Computed values

Within r²SCAN, Ho5Tl3 in C2/c (remark: 4f levels left out) is found to have a computed Eg of 0.00 eV.
Tl₃PO₄ in P6₃ was studied in r²SCAN, where its magnetic moment equals 0.00 Bohr magnetons per atom.
Within r²SCAN, the barium platinum selenide BaPtSe₃ in P6₃/mmc is found to have a mean atomic volume of 27.0 Å^3/atom.
the barium gallium tantalum oxide Ba₂GaTaO₆ in Fm3̄m was studied in GGA-PBE, where its density equals 7.67 g cm⁻³, its decomposition energy ΔEd (compound minus competing phases) equals 16 meV per atom and its E_coh equals 6.04 eV/atom.